Simulation summary

We ran r2SCAN meta-GGA on Sr2Cu3Ga5 (P-4m2) and found that its copper 3d occupation number per atom is 9.8, its DOS-weighted average of E − EF over occupied Cu 3d states is -3.07 eV, its gallium 4s occupation number per atom is 1.2, its DOS-weighted average of E − EF over occupied Ga 4s states is -6.19 eV, its gallium 4p occupation number per atom is 2.4 and its DOS-weighted average of E − EF over occupied Ga 4p states is -2.87 eV. We ran r2SCAN+rVV10 on Tb4OsBr4 (No. 15) and found that its terbium 5d occupation number per atom is 2.0, its occupied Tb 5d band center relative to the valence band maximum is -2.60 eV, its osmium 5d occupation number per atom is 6.9, its occupied Os 5d band center relative to the valence band maximum is -2.37 eV, its bromine 4p occupation number per atom is 5.4 and its occupied Br 4p band center relative to the valence band maximum is -5.60 eV. We ran r2SCAN+rVV10 on technetium dibromide (No. 12) and found that its technetium 4d occupation number per atom is 5.9, its occupied Tc 4d band center relative to the valence band maximum is -3.15 eV, its bromine 4p occupation number per atom is 5.3 and its occupied Br 4p band center relative to the valence band maximum is -4.31 eV. When Y8BSe4S3 (No. 166) is calculated with r2SCAN meta-GGA, the yttrium 4d occupation number per atom is 2.1, the boron 2p occupation number per atom is 2.7, the DOS-weighted average of E − EF over occupied B 2p states is -1.60 eV, the selenium 4p occupation number per atom is 4.7, the DOS-weighted average of E − EF over occupied Se 4p states is -4.68 eV and the sulfur 3p occupation number per atom is 4.6.